First-principles data

Calculations on a free-standing ZrO2 slab (parent phase: non-polar orthorhombic Pbcn, orientation: (100), cation layers: 6) (indexed with a = 5.0 Å, b = 5.6 Å, c = 5.2 Å, clean slab biaxially strained by +3%) with HSE06 on r²SCAN+rVV10 geometries (remark: not checked against measurements; the Pbcn crystal isn't quite a minimum; the k-mesh can miss a band edge) yield an EA (bulk band edge, mean of both faces) of 2.66 eV. With scalar-relativistic r²SCAN, we obtain for an isolated pair of neutral Na and S atoms (lowest electronic state found, spin-unrestricted) a net number of unpaired electrons at 0.125 Å of 3, a net number of unpaired electrons at 0.15 Å of 3, a net number of unpaired electrons at 0.2 Å of 1, a net number of unpaired electrons at 0.25 Å of 3, a net number of unpaired electrons at 0.3 Å of 3 and a net number of unpaired electrons at 0.35 Å of 3. Calculations on In on Te's site in α-TeO2 (P41212) with DFT-r2SCAN yield a Bader charge on In for defect charge state q = -1 of 2.01 e and a Bader charge on In for defect charge state q = -3 of 2.03 e. With PBEsol (partly with r²SCAN force constants) + T-matrix and Boltzmann transport, we obtain for Fe at the In position in bixbyite indium oxide (Ia-3, No. 206) (S6-symmetric In site, charge +2, 3 unpaired electrons, no free-carrier scattering, 1e20 defects/cm³) (remark: the same calculation in r2SCAN missed its lab check on dopants that give free carriers; the defect's scattering is probably a little low; leaves out scattering by the defect's spin or reorientation; the change in the bonds probably reaches beyond the atoms calculated) a drop in κ_lat at T = 300 K of 12 % and a thermal resistivity increment ΔW (300 K) of 11 m K/kW. Calculations on a Zn atom (bonded to 5 O at 1.91 to 2.31 Å) in amorphous In-Ga-Zn oxide (In:Ga:Zn = 3:1:2) (defect-free, quenched sample 1) with HSE06 on r²SCAN geometries (remark: such values missed their lab check; a learned potential made the glass; the sign means little, as η is near 1) yield an electric quadrupole interaction constant C_Q(⁶⁷Zn) of 15.8 MHz. With r²SCAN+rVV10, we obtain for a cluster of 4 Ru atoms on the bare GaN(10-10) surface (lowest-lying isomer found, unreacted with the support) (remark: this method missed its lab check; a larger cell may hold a lower, longer shape) an energy gain per atom on clustering of isolated adatoms (positive if clustering is favourable) of 1.38 eV, an E_detach (one atom to an isolated adatom) of 2.04 eV, a formation energy per atom with respect to bulk metal of 2.30 eV, an Eb = (E_slab + n E_atom − E_cluster/slab)/n of 4.37 eV and a binding energy relative to separate adsorbed clusters of 2 and 2 atoms (positive if bound) of 1.14 eV. With DFT-r2SCAN, we obtain for a metal with a share of the trapped electrons at an O vacancy holding one H (charge -1; with two electrons trapped on metals) in a-InGaZnO4 (cooling rate 3 K/ps) (remark: such values missed their lab check; a learned potential made the glass; most sites may ionize in a larger cell; most sites are probably less stable than at charge +1) a mean absolute ⁶⁷Zn quadrupolar coupling constant C_Q over 6 sites where that atom is Zn of 20.5 MHz, a ⁶⁷Zn C_Q magnitude (min of 6 Zn sites) of 13.3 MHz, a max abs(C_Q) of ⁶⁷Zn over 6 sites where the atom is Zn of 29.3 MHz and a 1σ dispersion in the magnitude of C_Q (e²qQ/h) for ⁶⁷Zn over 6 zinc sites of 6.1 MHz. Calculations on the Cl interstitial in OsAl (Pm-3m, No. 221) with r²SCAN + defect scattering theory (remark: not checked against measurements; spin-orbit coupling would change it) yield a Δρ0/c in the dilute limit of 5.25 μΩ cm per at.%. With LC-ωPBE-D3(BJ)/SMD//B3LYP-D4, we obtain for the aqueous cleavage of the Si-O bond of Si(OSiH3)2F-OSiH3 (a cluster model of SiO2) by HF with HCl (3 further explicit waters, etchant at 1 mol/L, its parts already together, associative path) (remark: this method missed its lab check) a ΔG‡(25 °C, largest rise from reactants or any earlier minimum) of 65.3 kJ mol⁻¹ and a log₁₀(k_TST/s⁻¹) per bond (25 °C, [preassociated etchant] = 1 M) of 1.3. Calculations on anatase TiO2 with 1 Gd for Ti and 1 Ta for Ti in 8 formula units (lowest arrangement found, stress-free, space group P1) with DFT-PBEsol (remark: not checked against measurements) yield a lowest Γ-point optical phonon frequency (24-atom cell, no LO-TO splitting) of 45 cm⁻¹ and a highest zone-centre optical phonon frequency in the 24-atom cell without LO-TO splitting of 908 cm⁻¹. With r²SCAN+rVV10, we obtain for a polar o-phase (Pca21) HfO2 (111) film with 8 layers of metal ions and vacuum on both sides (P along c, 1 F⁻ adsorbed on the P+ surface and 1 F substituting for O on the P− surface per 45 Å²) (remark: not checked against measurements) a CN_eff (cation layer 1 from the polarization's positive face) of 5.8, a CN_eff (cation layer 2 from the polarization's positive face) of 6.8, a CN_eff (cation layer 3 from the polarization's positive face) of 6.8, a CN_eff (cation layer 4 from the polarization's positive face) of 6.8, a CN_eff (cation layer 5 from the polarization's positive face) of 6.8 and a CN_eff (cation layer 6 from the polarization's positive face) of 6.8. With a collision-limit estimate on PBE0-D3(BJ) with Lindemann falloff, we obtain for the gas-phase reaction SiI2(CH3)2 → SiI(CH3)2 + I (remark: not checked against measurements) an upper-limit log10 k (k in s⁻¹) at 300 °C with 100 Pa of N2 as bath gas of -11.1. With r²SCAN with HSE06 band edges, we obtain for Cr on Ga's site in CuAu-ordered GaAlAs2 (P-4m2) (an ordered alloy) (remark: a charge may not be stable; this method missed its lab check) a lower end of the stable charge-state range of -2 e. Calculations on the gas-phase reaction SiCl(NH2)3 → Si(NH2)3 + Cl with ωB97M(2)//PBE0-D3(BJ) yield a bond dissociation enthalpy at 298 K of 502.1 kJ mol⁻¹. With PBE0-D3(BJ), we obtain for the gas-phase reaction [TaBr5]2 → 2 TaBr5 (remark: not checked against measurements) a dissociation enthalpy ΔH at 298 K of 60.2 kJ mol⁻¹ and a ΔS(298 K, 1 bar) for the reaction of 196 J/(mol K). Calculations on an O atom (bonded to 2 In and 1 Ga; to 3 In and 1 Zn without the defect; 2.13 Å from the defect) at an O vacancy (charge +2; the missing O was bonded to 2 In, 1 Ga and 1 Zn; nearest metals Ga at 1.7 Å, Zn at 2.1 Å, In at 2.4 Å, In at 2.5 Å and In at 3.5 Å) in amorphous InGaZnO_x (In/Ga/Zn molar ratio 2/3/1) with DFT-r2SCAN (remark: such values missed their lab check; a learned potential made the glass; includes a lasting rearrangement of the glass) yield a ¹⁷O NMR quadrupolar coupling parameter C_Q of 2.80 MHz and an electric field gradient asymmetry parameter of 0.57. With r²SCAN+rVV10, we obtain for a single W adatom on α-cristobalite SiO2(101) with 4.9 NH2 per nm² (not reacted with the substrate) (remark: this method missed its lab check; may include a change of the surface itself; rests on an intact structure that is metastable against reacting with the surface; the surface is metastable, as it has a lower form) an adsorption energy relative to the isolated gas-phase atom (positive = exothermic) of 0.94 eV. With PBEsol ΔSCF on r²SCAN+rVV10 geometries, we obtain for an F atom (in C2F3O2, which has no bond to the surface; bonded to C; one of 3 alike) of reacted CF3COOH (split into C2F3O2 (with no bond to the surface) and H (on N)) on β-Si3N4(0001) (6.0 NH2/nm², 6.0 NH/nm²) (at a coverage of 0.67/nm²) (remark: not checked against measurements; other products may be lower) an EB(F 1s) − EB(F 1s, F bonded to C in CF3COOH gas) of -2.52 eV. Calculations on Fe at the Ti position in rutile titanium dioxide (P42/mnm, No. 136) (charge +1, spin 3/2, about C2v symmetry, nucleus: O with 3 Ti at 1.92 to 2.03 Å, 3.54 Å from the atom with the most spin, mean of 2 alike) with r²SCAN on HSE06 geometries (remark: this charge is never the stable one; the ground state is unsure; the sign means little, as η is near 1) yield an oxygen-17 quadrupole coupling constant (QCC) of -1.35 MHz. Calculations on Ga on Hf's site in HfZrO4 (Pc) (net spin 2 μB at charge +1 and 1 μB at charge 0, in a metastable form at charge +1) with HISS (remark: the same atoms are lower as another defect; the host also self-traps holes; such values missed their lab check) yield an E_opt (vertical), hole photoionization to the valence band from charge +1 of 2.40 eV. With r²SCAN+rVV10, we obtain for one Rh atom on free-standing monolayer GaS with one S vacancy in the upper face (where it lands from above) an electrons lost by Rh according to Bader charge analysis of -0.44 e, a Rh magnetic moment (Hirshfeld) of 0.61 μB, a total magnetisation of 1 μB and a shortest rhodium–gallium distance of 2.36 Å. Calculations on a single Ti adatom at a close-packed step of Cu(100) with transition-state theory on RPBE with r²SCAN+rVV10's prefactor (remark: the same calculation in r2SCAN+rVV10 missed its lab check on barriers) yield a step-down hop rate per path at 25 °C of 0.00062 s⁻¹, a step-down hop rate per path at 100 °C of 0.97 s⁻¹, a step-down hop rate per path at 250 °C of 4200 s⁻¹ and a step-down hop rate per path at 400 °C of 440000 s⁻¹. With ωB97M-V//ωB97X-D3(BJ), we obtain for dissociative electron attachment to gas-phase TaOCl yielding TaCl⁻ + O (remark: not checked against measurements; a ground state's spin is unsure; spin-contaminated; lacks the spin-orbit correction) a minimum energy thermochemically required for the reaction at 0 K of 6.86 eV. With DFT-r2SCAN, we obtain for an O atom (neighbours Zn at 1.99 Å (which has 3 O), Zn at 2.00 Å (4 O), Zn at 2.03 Å (4 O), In at 2.10 Å (5 O); 3.02 Å from the defect) at interstitial H (charge -1; as H on metal; nearest metals Zn at 1.7 Å, Zn at 1.7 Å, In at 2.8 Å, Ga at 3.0 Å and Zn at 3.4 Å) in amorphous InGaZnO_x (In/Ga/Zn molar ratio 1/1/4) (remark: such values missed their lab check; a learned potential made the glass; usually not the lowest form at this charge) a ¹⁷O NMR quadrupolar coupling parameter C_Q of 2.70 MHz and an electric field gradient asymmetry parameter of 0.48.